Computed values

alpha-quartz SiO₂ (P3₂21), substitutional Re on the Si site, M_tot = 4 μ_B at q = -1, M_tot = 3 μ_B at q = -2, metastable state at q = -2 by hybrid DFT (HSE06) (remark: the spin is unsure; one vibration describes it poorly; such values missed their lab check) → Huang–Rhys S of the final charge state -1 after a vertical transition at the geometry of charge state -2 140, 1D effective phonon energy ħΩ, charge -1, -1/-2 CCD 18 meV, Huang–Rhys S of the final charge state -2 after a vertical transition at the geometry of charge state -1 41, 1D effective phonon energy ħΩ, charge -2, -1/-2 CCD 24 meV, full width at half maximum of the emission band at 0 K for hole capture at charge -2 0.59 eV
monoclinic HfO₂, complex formed by substitutional Sc on the Hf site and an interstitial H atom, total spin moment of 1 μB in the -1 charge state and 0 μB in the -2 charge state by hybrid DFT (HSE06) (remark: one charge is never the lowest (negative U); the pair isn't bound at some charges; one vibration describes it poorly; such values missed their lab check) → Huang–Rhys S of the final charge state -1 after a vertical transition at the geometry of charge state -2 19, 1D effective phonon energy ħΩ, charge -1, -1/-2 CCD 97 meV, 1D effective phonon energy ħΩ, charge -2, -1/-2 CCD 53 meV